Computed values

compound & space group & functional & remark & ΔE$_{f}$ [eV per atom] & experiment \\
\hline
C14H26NiO6 & P-1 & vdW-DF2 & doubtful: it includes the strain energy of another functional's geometry & -0.43 & - \\
monoclinic IrCu$_{11}$ & C2/m & optPBE-vdW & - & 0.03 & - \\
orthorhombic LiMnBiO & Pmma & DFT (PBEsol) & - & -0.97 & - \\
CuAlTe2 & Ama2 & MACE-MPA-0 (machine-learned potential) & - & -0.34 & - \\
tetragonal HfTaW$_{2}$Ge$_{2}$ & P4mm & HSE06 hybrid DFT & - & -0.22 & - \\
orthorhombic Al$_{2}$PoTe$_{2}$ & Imm2 & optB88-vdW & - & -0.43 & - \\
orthorhombic InGa$_{3}$PSb$_{3}$ & Amm2 & rSCAN & - & -0.26 & - \\
BaIr2In9 & P6/mmm & TM & doubtful: it includes the strain energy of another functional's geometry & -0.30 & - \\
MoReS4 & P-3m1 & DFT-LDA & doubtful: it includes the strain energy of another functional's geometry & -0.77 & - \\
hexagonal Na$_{2}$PbSnO$_{4}$ & P$\bar{6}$m2 & MACE-MPA-0 (machine-learned potential) & - & -1.48 & - \\
trigonal In$_{6}$P$_{2}$AsSb$_{3}$ & P3m1 & DFT (PBEsol) & - & -0.08 & - \\
cubic TiRuPtZn & F$\bar{4}$3m & DFT-LDA & doubtful: it includes the strain energy of another functional's geometry & -0.66 & - \\
monoclinic BaZrHf$_{2}$O$_{7}$ & C2 & AM05 & doubtful: it includes the strain energy of another functional's geometry & -3.37 & - \\
hexagonal VPtGa & P6$_{3}$/mmc & HSE06 hybrid DFT & not the ground state; doubtful & -0.56 & - \\
trigonal BaSrMn$_{4}$O$_{8}$ & P$\bar{3}$1m & r2SCAN meta-GGA & - & -2.28 & - \\
In6MoO12 & R-3 & DFT-LDA & doubtful: it includes the strain energy of another functional's geometry & -1.96 & - \\
monoclinic HfMo$_{3}$C$_{2}$N$_{2}$ & C2/m & HSE06 hybrid DFT & - & -0.41 & - \\
rhombohedral PtAu$_{2}$AgIn$_{2}$ & R3m & PET-OMat-S (machine-learned potential) & - & -0.10 & - \\
orthorhombic IrPtRh$_{4}$Ni$_{2}$Al$_{8}$ & Imm2 & DFT (PBEsol) & - & -0.90 & - \\
Au8Ag3 & C2/m & HSE06 hybrid DFT & - & -0.05 & - \\
orthorhombic Y$_{2}$ScNbO$_{7}$ & Cmcm & r2SCAN meta-GGA & - & -3.55 & - \\
monoclinic Cd$_{3}$SbI$_{3}$ & Pm & DFT (PBEsol) & - & -0.48 & - \\
monoclinic CsRbK$_{2}$Cl$_{4}$ & P2/m & HSE06 hybrid DFT & - & -2.05 & - \\
SiP & C2/m & SevenNet-0 (machine-learned potential) & doubtful: it includes the strain energy of another functional's geometry & -0.17 & SiP (Cmc21): formation enthalpy = -61.9 kJ/mol (298 K) \\